Compound	Space group	Case	Theory	Remark	Binding energy of interstitial P to the vacancy (positive if they attract, without zero-point energy) [eV]	Binding energy of interstitial P to the vacancy (positive if they attract, with zero-point energy from r2SCAN) [eV]
molybdenum nitride (MoN)	Pnma	bound P–vacancy pair, with the vacancy on the Mo site,, P in 3-fold N coordination	PBEsol on rescaled r²SCAN geometries	not checked against measurements; the small cell strains the interstitial, raising its energy	2.42	2.44
AuAl₂ intermetallic	Fm3̄m	bound P–vacancy pair, with the vacancy on the Al site,, P adjacent to 4 Au and 6 Al	PBEsol on rescaled r²SCAN geometries	not checked against measurements; the lowest interstitial has a host atom off its site, which may take a high barrier to reach; in the undisturbed crystal it would dissolve less, bind to vacancies more strongly and perhaps move faster	2.31	2.30